With r2SCAN, we obtain for Si incorporated on the In sublattice next to N incorporated on the O sublattice in cubic indium sesquioxide (charge +4, C1 symmetry, local vibrational mode: the highest of 6 found about its light atoms, shared by the defect's Si and N) (remark: its lab check passed, but had no case like this; the defect has a further local mode, which wasn't calculated) a mode frequency (harmonic) of 992 cm-1, a harmonic vibrational frequency with silicon-30 substituted for the defect's silicon-28 atom of 988 cm-1 and a harmonic vibrational frequency with the defect's ¹⁴N replaced by ¹⁵N of 968 cm-1.

Calculations on a single F adatom on Au(100) with RPBE (remark: the same calculation in r2SCAN+rVV10 missed its lab check on barriers) yield a minimum activation energy for surface diffusion by hopping of 0.154 eV.

With r2SCAN, we obtain for S on P's site at the In core of the Lomer edge dislocation in cubic indium(III) phosphide (InP) (space group F-43m, No. 216) (Burgers vector 1/2⟨110⟩, line along ⟨110⟩, glide plane (001), core structure: 5/7 ring, one defect per 16.7 Å of line) (remark: this method missed its lab check in Si; includes the potential of a charged line, which depends on the cell; the crystal between the cell's cores is strongly sheared) an Eb to the dislocation (q = +1, Eb > 0 attractive) of 0.85 eV.

Calculations on Sc incorporated on the Al sublattice next to B incorporated on the Al sublattice in wurtzite aluminium nitride (charge +1, Cs symmetry, local vibrational mode: the 2nd highest of 2) with r2SCAN yield a fraction of the mode's kinetic energy localized on the defect's B atom of 0.58, a fraction of the mode's kinetic energy on an N atom 1.53 Å from the defect's B (larger fraction of 2 such atoms) of 0.12, a mode kinetic energy fraction on N at 1.53 Å from the defect B atom (lower value of 2 such neighbors) of 0.11, a squared amplitude of the normalised mass-weighted eigenvector on one N atom at a distance of 1.48 Å from the defect B of 0.03 and an angle between the c axis and the displacement of the defect B atom of 90 deg.

With RPBE-D3//r²SCAN+rVV10, we obtain for O2 on amorphous Si3N4 (4.3 F and 4.3 NH per nm²) (coverage 0.86 per nm², reacted: split into O (on N) and O (on Si), 1 O-O bond opened) (remark: not checked against measurements; one small patch, and a learned potential made the glass; the surface is metastable, as it has a lower form; other products may be lower) an energy change on reactive adsorption of the gas-phase molecule (negative if exothermic) of -0.06 eV.

With r²SCAN on r²SCAN+rVV10 geometries, we obtain for an O atom (in GeH3O3; bonded to 2 O) of the adsorbed product of the step O-GeH3* + O3 → O-GeH2(OOOH)* (earlier: Ge2H6 binds at O-H and loses GeH3 as GeH4; GeH3 = germyl) on α-cristobalite SiO2(101) with 4.9 Q³ silanols/nm² (coverage 0.61 per nm²) (remark: the product may have lower forms; less sure, as electrons probably drifted into a level that the hole pulls down) a Bader charge on core-ionised O, counting the hole's positive charge of 0.05 e and a change in adsorbate Bader electron population from the ground state to the core-hole state (overestimates electron transfer) of 0.12.

Calculations on vacancy-mediated K diffusion in orthorhombic molybdenum hemicarbide (Mo2C) (space group Pbcn, No. 60) (on Mo's site, paired with a vacancy of Mo, axes a < c < b) with r2SCAN yield a QTAIM charge of K in the ground-state configuration of 0.62 e, a K magnetic moment in the lowest-energy configuration of 0 Bohr magnetons, a ground-state relaxation volume of 1.6 Å³, a shortest K-C distance in the lowest-energy state of 2.63 Å and a shortest K-Mo distance in the lowest-energy state of 2.73 Å.

Calculations on a short-circuited metal-ferroelectric-metal capacitor with (001)-oriented Pca21 Hf0.5Zr0.5O2 and RuAl(110) electrodes (8 cation planes thick, ordered alloy, CsCl-type RuAl strained to fit the film, abrupt single-domain model, polarization counted from cubic fluorite, with 1/2 O removed for each outermost cation at its top interface, polarized away from the top interface) with PBEsol on r²SCAN+rVV10 geometries (remark: not checked against measurements) yield a shift in the top-electrode electron injection barrier, referenced to the stoichiometric interface of -0.20 eV.

With rev-vdW-DF2, we obtain for the elementary step Si3H8* → SiH3SiHSiH3* + H* on the Cl-precovered (8.9 per nm²) Si-terminated IrSi(011) surface, axes b < a < c (1.57 nm² cell) a Si-H bond length in the transition state (breaking bond) of 1.65 Å, an imaginary frequency of the transition state (magnitude, rigid slab) of 64 cm-1, a net adsorbate charge at the transition state from Bader analysis of 0.16 e and an E_ZPE(TS) − E_ZPE(IS) of 0.00 eV.

Calculations on tetragonal P42/nmc Hf0.5Zr0.5O2 with La and Ta substituting 6.25% and 6.25% of the cations, respectively (clamped to the polar phase's (001) plane at -2% biaxial strain, in its own lowest orientation, one quasi-random Hf14Zr14La2Ta2O64 cell) with r²SCAN+rVV10 yield an average Bader charge of Zr of 2.69 e.

With r2SCAN, we obtain for a Zn atom (bonded to 4 O; 3.28 Å from the defect) at interstitial H (charge -1; as H on metal; nearest metals Ga at 1.6 Å, Ga at 2.7 Å, Zn at 2.7 Å, Zn at 3.0 Å and Zn at 3.3 Å) in amorphous In-Ga-Zn oxide (In:Ga:Zn = 1:2:1) (remark: not checked against measurements; a learned potential made the glass; usually not the lowest form at this charge; without the cell's charged background, about 0.2 eV higher per unit of positive charge; with the core hole its sign may differ) an initial-state Zn 1s binding energy relative to the average for zinc in the defect-free film of 0.14 eV and a change in the atom's initial-state Zn 1s binding energy on introducing the defect of -0.17 eV.

With rev-vdW-DF2, we obtain for the band of the symmetric C-H stretch of CH3 bonded to Si (3 modes per cell) at the reacting site after the step S-H* + SiMe3(NMe2) → S-SiMe3* + HNMe2 on ZB ZnS(110) at a coverage of 1 H2S per top-layer Zn (2/3 as H2S*, 1/3 as SH* + H*) (1.2 nm² cell) (remark: the product may have lower forms) a mean bond length ⟨r⟩ of the stretching bonds of 1.103 Å.

Calculations on an interfacial N dangling bond backed by two Si and one Al, with F added, in Si3N4 on the polar faces of Al0.25Ga0.75N (1.1 Å into the amorphous Si3N4 from interface 1, the metal face, (0001), of Al0.25Ga0.75N against Si3N4) with TASK (remark: one site in one model; one charge is only metastable; the glass itself may hold the carrier; a lower structure may be missing; the passivant doesn't stay bonded at the defect; the defect moves or rebonds away from this site; a nearby site is lower; a lower state of another sort isn't counted; the same calculation in HSE06 missed its lab check) yield a (0/-1) charge transition level above the VBM of Al0.25Ga0.75N of 0.33 eV.

Calculations on Nb incorporated on the Zr sublattice in m-zirconium oxide (charge 0, spin 1/2, about C1 symmetry, nucleus: O with 2 Zr at 2.07 to 2.08 Å and 1 Nb at 2.08 Å, 2.08 Å from the atom with the most spin) with HSE06 (remark: the sign means little, as η is near 1) yield an electric quadrupole interaction constant eQV_zz/h of O-17 of 1.10 MHz and an asymmetry parameter η of 0.98.

Calculations on the reaction Zr* + 4 F* + 2 HI(g) → Zr vacancy + ZrF2I2(g) + 2 HF(g) at a top Zr atom (originally bonded to 6 F) on amorphous ZrF4 (1.39 nm² cell) with r²SCAN+rVV10 (remark: this method missed its lab check on which materials etch; one site of one small amorphous model) yield an energy change of the overall reaction per etched atom of 3.58 eV.

With HSE06, we obtain for near-interfacial nitrogen vacancy in the Si3N4/GaN(1-100) system (1.6 Å into the GaN from interface 2, at a site bonded to 4 Ga) (remark: one site in one model; not converged with the cell's size; this method missed its lab check) a ΔQ between the relaxed geometries of charge states +3 and +1 of 8.1 amu^½ Å.

With DD-PBE0 on HSE06 geometries, we obtain for Co on C's site in C (space group Fd-3m) (charge -1, spin 1, about C3v symmetry, nucleus: C with 4 C at 1.51 to 1.55 Å, 2.6 Å from the atom with the most spin, mean of 3 alike) an A_iso(¹³C) of 5.51 MHz, a dipolar part of the ¹³C hyperfine interaction, (A∥ − A_iso)/2 of 0.96 MHz and a local spin population from Voronoi analysis of 0.013 electrons.

Calculations on an NbOI2-type monolayer of NbOClBr (Cl above, Br below) (relaxed from a polar start) with HSE06 on r²SCAN+rVV10 geometries (remark: not checked against measurements) yield a valence band maximum relative to the vacuum above (at X) of -6.820 eV and a conduction band minimum at Y relative to the top vacuum level of -4.982 eV.

With PBEsol ΔSCF on r²SCAN+rVV10 geometries, we obtain for a surface O atom (bonded to H and 3 Y; 0.7 Å below the adsorbate-free surface's top heavy atom) beside reacted hexafluoroacetylacetone (enol) (split into C5HF6O2 (on Y) and H (on O)) on fluorinated bixbyite Y2O3(111), with 3.1 bridging F per nm² (coverage 0.52 per nm²) (remark: its lab check passed, but had no case like this; other products may be lower) an EB(O 1s) (adsorbate-free surface E_vac = 0, calibrated to one experimental line) of 536.55 eV and an O 1s binding energy shift relative to the substrate peak of 2.33 eV.

Calculations on W incorporated on the Hf sublattice next to F incorporated on the O sublattice in hafnium zirconate (HfZrO4) (space group Pc, No. 7) (polar orthorhombic phase, Hf and Zr in alternate (001) planes, charge 0, spin 3/2, on the O site with 2 Hf and 1 Zr at a mean 2.11 Å, about C1 symmetry, nucleus: Hf with 7 O at 2.04 to 2.23 Å, 3.33 Å from the atom with the most spin) with PBEsol on HSE06 geometries yield a local spin population from Voronoi analysis of 0.014 electrons.

With r2SCAN, we obtain for an O atom (bonded to 1 In and 2 Ga; 3.26 Å from the defect) at an O vacancy holding one H (charge +1; as H on metal; the missing O was bonded to 1 In, 1 Ga and 2 Zn; nearest metals Zn at 1.9 Å, Zn at 2.0 Å, Ga at 2.4 Å, In at 2.4 Å and Zn at 2.9 Å) in amorphous phase of In-Ga-Zn-O with 1:3:6 cation stoichiometry (remark: not checked against measurements; a learned potential made the glass; without the cell's charged background, about 0.2 eV higher per unit of positive charge; with the core hole its sign may differ) an initial-state O 1s binding energy relative to the average for oxygen in the defect-free film of 0.44 eV and a change in the atom's initial-state O 1s binding energy on introducing the defect of 0.22 eV.

Calculations on the recoil ejection of MgCl from the surface of initially bare MgO(100), with O replaced by 2 Cl at 5.7 per nm² (kick along the outward normal to the group MgCl as a whole with ligands that it shared with its neighbours, which has 5 Mg-Cl and 1 Cl-Mg bonds to the surface and whose Mg lies 1.42 Å below the highest atom, 1.41 nm² cell at 0 K, one trajectory after a recoil of 7.92 eV, the departing fragment being the kicked atoms with any ligands that hung on them, less any that have broken away) with r²SCAN molecular dynamics yield a rise of the leaving fragment at t = 88.63 fs of 3.53 Å, a rise of the leaving fragment at t = 113.99 fs of 4.05 Å, a rise of the leaving fragment at t = 140.81 fs of 4.51 Å, a rise of the leaving fragment at t = 170.06 fs of 5.01 Å, a rise of the leaving fragment at t = 208.69 fs of 5.54 Å and a rise of the leaving fragment at t = 258.55 fs of 6.03 Å.

Calculations on near-interface V_O, amorphous SiO2 on 1L MoS2 (3.2 Å into the amorphous SiO2 from interface 1, total charge 0, reaction: Si-Si + H2 → Si-H + H-Si) with r²SCAN+rVV10 + harmonic transition-state theory (remark: one path at one site in one model; may include a change elsewhere in the stack; only H's modes are counted; no tunnelling; not checked against measurements) yield a kH/kD for the forward reaction at 125 °C of 1.6, a kH/kD for the forward reaction at 400 °C of 1.8, a reverse H/D kinetic isotope effect at 125 °C of 2.5 and a reverse H/D kinetic isotope effect at 400 °C of 1.9.

Calculations on the reaction Ti* + 4 F* + 2 HI(g) → Ti vacancy + TiF2I2(g) + 2 HF(g) at a top Ti atom (originally bonded to 4 O and 2 F) on anatase TiO2(101) covered with 10.3 F per nm² (1.16 nm² cell) with RPBE//r²SCAN+rVV10 (remark: r2SCAN+rVV10 missed its lab check on which materials etch) yield an energy change of the overall reaction per etched atom of 1.85 eV.

With RPBE on rescaled r²SCAN geometries, we obtain for the Mn-P pair (Mn on Cu's site and P on Cu's site) in cubic copper (Cu) (space group Fm-3m, No. 225) (108-site supercell, 4.41 Å apart, on lattice sites 4.37 Å apart, sharing 2 host neighbours) (remark: the same calculation in r2SCAN missed its lab check on indium's pairs in Cu and Ag) an Eb (positive if bound) of 0.017 eV.

With rev-vdW-DF2, we obtain for an ordered monolayer of the aminosilane C15H33NSi (O-H* + R-SiMe2(NMe2) → O-SiMe2R* + HNMe2, R = undec-10-enyl) on (0001)-oriented α-Al2O3 with a hydroxylated surface (15.3 bridging OH sites/nm²) (2.04 molecules per nm², 2 per cell) (remark: this kind of calculation missed its lab check; such tilts were far too large) an average chain tilt angle with respect to the surface normal of 61.5 deg.

Calculations on Co(CO)3(NO)* → Co(CO)2(NO)* + CO* on CH3-precovered (5.1 nm⁻²) Co/Si-terminated CoSi(100) (1.17 nm² cell) with harmonic transition-state theory on r²SCAN+rVV10//rev-vdW-DF2 (remark: the same calculation in rev-vdW-DF2 missed its lab check on clean surfaces' barriers; the barrier may be too high, as the path starts above the reactants' lowest state; the layer rearranges into a higher form than its reference, and a lower one may exist; any barrier to entering the layer is left out; the slab's lower magnetic state isn't used; may be too fast, as any rise to the separated fragments isn't counted) yield a log10 of the reactive sticking coefficient at 300 °C, neglecting site blocking by the layer of 0.0.

Calculations on TiO2:Sc,W (rutile, 2 Sc_Ti + 1 W_Ti in 16 f.u.) (lowest arrangement found, stress-free, space group Cm, the ideal rutile cell's axes a ≤ b) with PBEsol (remark: not checked against measurements; the rutile cell can't hold a distortion that may lower it; functionals disagree on how polar it is; undoped rutile TiO2 comes out much too soft; includes local shifts around the defects) yield an avg. Ti polar shift ∥ a of 0.017 Å, an average b-axis polar displacement of titanium atoms of 0.017 Å, an average Ti polar off-centering along c of 0.062 Å and an ionic polarization P_ion (nominal charges) of 12.0 μC/cm2.

Calculations on InMe3 adsorbed on bare InAs(110) (coverage 0.64 per nm², reacted: split into InC2H6 (on As) and CH3 (on In), 1 In-C bond opened) with ωB97M-V//r²SCAN+rVV10 (remark: the same calculation in r2SCAN+rVV10 missed its lab check; other products may be lower) yield an energy change on reactive adsorption of the gas-phase molecule (negative if exothermic) of -1.59 eV.

With HSE06 on r²SCAN geometries, we obtain for the recoil ejection of Zn from the surface of adsorbate-free ZnO(10-10) (wurtzite) (kick 50° from the outward normal at a random open azimuth to the Zn atom, which has 3 Zn-O bonds to the surface and lies 0.34 Å below the highest atom, 1.34 nm² cell at 0 K) (remark: not checked against measurements) a rigid dissociation energy for loss of neutral Zn (no atoms relaxed) of 6.75 eV.

With r2SCAN, we obtain for Si-substituted cubic BN (F-43m) ([Si] = 1.3×10²¹ cm⁻³, 1.56% of N sites) (periodic array of neutral dopants, at the undoped r2SCAN lattice, site symmetry 3m, no spin-orbit coupling) (remark: not checked against measurements; another form is close in energy, and other methods may prefer it) a M_tot per dopant of 1 Bohr magnetons, a magnetisation projected onto the Si atom of 0.21 Bohr magnetons and a contribution of Si's neighbours to the magnetic moment of 0.29 Bohr magnetons.

Calculations on lattice diffusion of Cu in Rh with RPBE (remark: the same calculation in r2SCAN missed its lab check) yield a relative energy of substitutional Cu, referenced to the most stable Cu state there of 0.00 eV and an energy difference between the substitutional Cu–vacancy pair on Rh sites and the most stable state of Cu there of 1.68 eV.